## anatase TiO2 (I41/amd), vacancy of Ti, charge -1, spin 1/2, about Cs symmetry, nucleus: O with 2 Ti at 1.79 to 1.82 Å, 2.62 Å from the atom with the most spin, mean of 2 alike
r2SCAN on HSE06 geometries results
remark: this charge is never the stable one; the state is in doubt
¹⁷O NQCC: -0.92 MHz
∫(ρ↑ − ρ↓) dV over the atom's Voronoi cell: 0.010 electrons

## quartz (SiO₂) (No. 154), gold at an interstitial site, charge +2, spin 1/2, about C2 symmetry, nucleus: O with 2 Si at 1.64 to 1.66 Å, 2.47 Å from the atom with the most spin, mean of 2 alike
r2SCAN on HSE06 geometries results
remark: the sign means little, as η is near 1
¹⁷O NQCC: -4.49 MHz

## monoclinic HfO₂, iron at an interstitial site, charge +3, spin 3/2, about Ci symmetry, nucleus: O with 3 Hf at 2.07 to 2.08 Å, 3.63 Å from the atom with the most spin, mean of 2 alike
PBEsol on HSE06 geometries results
remark: the sign means little, as η is near 1
¹⁷O NQCC: 0.59 MHz

## ordered Hf₀.₅Zr₀.₅O₂ (No. 7), aluminum on the hafnium site, polar orthorhombic phase, Hf and Zr in alternate (001) planes, charge +1, spin 1, about C1 symmetry, nucleus: O with 1 Al at 1.94 Å, 1 Zr at 2.41 Å and 1 Hf at 2.57 Å, with the most spin
r2SCAN on HSE06 geometries results
remark: a lower, rearranged state exists
¹⁷O NQCC: -12.9 MHz
∫(ρ↑ − ρ↓) dV over the atom's Voronoi cell: 0.842 electrons

## InGaZnO₄ (No. 10), zinc on the gallium site neighboring tin on the indium site, Ga and Zn ordered in rows, charge +1, spin 1/2, on the In site with 6 O at a mean 2.19 Å, about Cs symmetry, nucleus: O with 1 Zn at 2.00 Å and 3 In at 2.16 to 2.17 Å, 2.89 Å from the atom with the most spin, mean of 2 alike
PBEsol on HSE06 geometries results
remark: not a gapped ground state in this method; the sign means little, as η is near 1
¹⁷O NQCC: 0.56 MHz

## c-In₂O₃, native oxygen interstitial neighboring silicon on the indium site, charge 0, spin 1/2, on the In site with 6 O at a mean 2.19 Å, about C1 symmetry, nucleus: O with 3 In at 2.07 to 2.25 Å and 1 O at 2.09 Å, part of the defect and with the most spin
r2SCAN on HSE06 geometries results
remark: this charge is never the stable one
¹⁷O NQCC: -7.60 MHz
∫(ρ↑ − ρ↓) dV over the atom's Voronoi cell: 0.649 electrons

## monoclinic ZrO₂ (No. 14), native oxygen interstitial, charge +1, spin 1/2, about C1 symmetry, nucleus: O with 1 O at 1.36 Å and 3 Zr at 2.19 to 2.79 Å, part of the defect and with the most spin
HSE06 results
remark: this charge is never the stable one; the sign means little, as η is near 1
¹⁷O NQCC: 14.6 MHz
asymmetry parameter η: 0.92

## beta-Ga₂O₃ (No. 12), manganese on the gallium site, charge +1, spin 3/2, on the Ga site with 6 O at a mean 2.00 Å, about Cs symmetry, nucleus: O with 3 Ga at 1.89 to 2.13 Å and 1 Mn at 1.92 Å, 1.92 Å from the atom with the most spin
r2SCAN on HSE06 geometries results
remark: the sign means little, as η is near 1
¹⁷O NQCC: 2.74 MHz